Simulation summary

Al3 B2 N6 Sc1 (space group Cm); PET-MAD-S 1.6 (machine-learned potential); enthalpy of formation: -1.1 eV atom⁻¹